Calculations on the second transition state in the aqueous oxidation of the Ge-Si bond of Ge(SiH3)3-SiH3 (a cluster model of SiGe) by H2O2 with F⁻ (3 further explicit waters, etchant at 1 mol/L, its parts already together, multistep oxidation; at this point: Ge-O forms, Si-O forms, Ge-Si breaks and O-O breaks) with ωB97M-V/SMD//B3LYP-D4 yield a Wiberg bond order between the central Ge and the leaving Si of 0.17, an IAO charge on the central Ge atom of -0.49 e, an intrinsic atomic orbital (IAO) charge of the departing silicon of 1.03 e and a WBI of the forming Ge–O bond of 0.15.
Calculations on missing O atom near the interface of a GeO2 film on Ge(001) (5.1 Å into the amorphous GeO2 from interface 2, total charge 0, reaction: Ge-Ge + HF → Ge-F + H-Ge) with r²SCAN+rVV10 + transition-state theory with a kT/h prefactor (remark: one path at one site in one model; may include a change elsewhere in the stack; not checked against measurements) yield a base-10 logarithm of the zero-point-corrected forward rate in s⁻¹ at 125 °C of -1.9, a base-10 logarithm of the zero-point-corrected forward rate in s⁻¹ at 400 °C of 4.4, a common logarithm of the zero-point-corrected back-reaction rate in s⁻¹ at 125 °C of -12.6 and a common logarithm of the zero-point-corrected back-reaction rate in s⁻¹ at 400 °C of -2.0.
With BEEF-vdW on rev-vdW-DF2 geometries, we obtain for an ordered monolayer of the alcohol C10H5F17O (R-OH → RO* + H*, R = 1H,1H,2H,2H-perfluorodecyl, H* on a surface anion) on adsorbate-free β-phase Ga2O3(010) (Γ = 2.91 molecules nm⁻², 2/cell) (remark: not checked against measurements; the uncoated surface has a lower, rebuilt form) a SAM formation energy per molecule vs the unfunctionalized surface and gas-phase precursor (negative if exothermic) of -2.51 eV.
Calculations on SiH2Cl2* dissociation to SiHCl2* + H* over Si-precovered, Si-terminated NbSi2(10-12) (13.7 adatoms/nm²) (cell cross-section 1.53 nm^2) with rev-vdW-DF2 (remark: this method missed its lab check on clean surfaces' barriers; the layer has a lower arrangement that the search missed; the surface itself rearranges; it binds differently on the clean surface) yield a transition-state energy relative to that on the clean surface, both referenced to the gas phase of 1.06 eV.
With harmonic transition-state theory on RPBE//rev-vdW-DF2, we obtain for the reaction Ir(hfac)(CO)2* → Ir(hfac)(CO)* + CO* on Ir(111) precovered with 23.0 B per nm² (1.61 nm² cell, hfac: hexafluoroacetylacetonate) (remark: the surface itself rearranges; the layer rearranges into a higher form than its reference, and a lower one may exist; the layer has a lower arrangement that the search missed; the search may have missed a lower arrangement of the layer; may be too fast, as any rise to the separated fragments isn't counted) a log10 of the forward rate constant in s⁻¹ at 200 °C of 5.1, a log10 of the forward rate constant in s⁻¹ at 300 °C of 6.7 and a log10 of the forward rate constant in s⁻¹ at 400 °C of 7.8.
Calculations on a nitrogen dangling bond with two Al neighbours and one Ga neighbour plus an added H atom, near the interface of Si3N4 grown on the polar faces of Al0.25Ga0.75N (1.0 Å deep in Al0.25Ga0.75N, interface 2, N-face (000-1) Al0.25Ga0.75N/Si3N4) with r2SCAN meta-GGA (remark: one site in one model; a lower structure may be missing; not checked against measurements) yield an E_b (>0 bound) vs. interstitial H at 5.8 Å in Al0.25Ga0.75N, E_F = E_VBM(Al0.25Ga0.75N) of 1.30 eV, an energy to release H into an interstitial site 5.8 Å into Al0.25Ga0.75N, Fermi level mid-gap in Al0.25Ga0.75N of 2.26 eV and a binding energy (positive if bound) relative to interstitial H 5.8 Å into the Al0.25Ga0.75N, Fermi level at the CBM of Al0.25Ga0.75N of 1.75 eV.
With HSE06 hybrid DFT, we obtain for a nickel interstitial in α-Al2O3 in R-3c (charge -1, spin 1/2, about C1 symmetry, nucleus: O with 3 Al at 1.82 to 1.90 Å and 1 Ni at 1.97 Å, 1.97 Å from the atom with the most spin) (remark: this charge is never the stable one) an isotropic ¹⁷O HFCC of -180 MHz, a ¹⁷O dipolar hyperfine coupling T (A∥ = a_iso + 2T) of -20.6 MHz, an eQV_zz/h at the ¹⁷O nucleus of 2.58 MHz, a η of 0.21, a Voronoi spin population of the atom of 0.134 electrons and an integrated s spin density inside the atomic PAW sphere of 0.019 electrons.
With HSE06 hybrid DFT, we obtain for an oxygen vacancy near the a-Al2O3/β-Ga2O3(-201) interface (site in the amorphous Al2O3 film, 5.0 Å off interface 1, CN = 3 (Al)) (remark: one site in one model; shallow levels aren't counted; a lower structure may be missing) a stable charge across the gap of β-Ga2O3 of 2 e.
Calculations on Si3H8* → SiH3SiH2* + SiH3* on tetragonal WSi2(112) (Si-terminated) with 8.0 Cl/nm² preadsorbed (cell cross-section 1.24 nm^2) with harmonic transition-state theory on r²SCAN+rVV10//rev-vdW-DF2 (remark: the same calculation in rev-vdW-DF2 missed its lab check on clean surfaces' barriers; the layer has a lower arrangement that the search missed; the surface itself rearranges; counts from the reactant's rearranged layer; the top may be too high, as its layer is in a higher form than the reactant's; may include a further rebuilding of the surface) yield a log10(s_r) at 300 °C, with s_r the reactive sticking coefficient without blocking by the layer of -20.8.
With r2SCAN meta-GGA, we obtain for Nb on Si's site at the Si core of the 30° Shockley partial in SiC in F-43m (Burgers vector 1/6⟨112⟩, line along ⟨110⟩, glide plane (111), core structure: glide set, with its core atoms paired along the line, one defect per 12.3 Å of line) (remark: this method missed its lab check in Si) a defect–dislocation interaction energy at defect charge q = +1, with attraction counted as positive of 0.73 eV.
Calculations on the band of the antisymmetric N-C stretch of CH3 bonded to N (one mode per cell) at the reacting site after the step N-H* + SiMe2(NMe2)2 → N-SiMe2(NMe2)* + HNMe2 on (0001) surface of β-Si3N4 bearing 6.0 NH2 and 6.0 NH per square nanometer (supercell cross-section 1.5 nm²) with r²SCAN+rVV10 (remark: the product may have lower forms) yield a mean length of the bonds involved in the stretch of 1.452 Å and a Cartesian force constant of the bonded pair projected onto the bond axis of 20.7 eV/Å².
With RPBE//rev-vdW-DF2, we obtain for the reaction AlH(N(CH3)2)2* → AlH(N(CH3)2)* + N(CH3)2* on Al/Cu-terminated θ-CuAl2(101) (remark: this method puts whole depositions too far uphill) a ΔE of reaction with adsorbates at infinite separation of -0.01 eV.